DFT results

| Compound | Symmetry | Case | lab value | Theory | Remark | Result |
|---|---|---|---|---|---|---|
| ε-gallium telluride | - | - | GaTe (C2/m): formation enthalpy -78.8 kJ/mol (298 K, calorimetry) | revPBE+D3 | - | energy of formation -0.4 eV per atom |
| SSeSn | - | two-dimensional structure, +0.8% biaxial strain in its plane | - | DFT (PBE) | without LO-TO splitting | top optical phonon 306 cm⁻¹ |
| berthierite (FeS4Sb2) | - | -1.2% biaxial strain in the (001) plane | - | PET-OMAD-S (machine-learned potential) | - | energy relative to the unstrained cell 2.084 meV/atom; mean in-plane stress, positive in tension -1.474 GPa |
| Hf2NiSi4Ta | Pm | - | - | DFT (PBE) | - | calculated band gap 0.0 eV |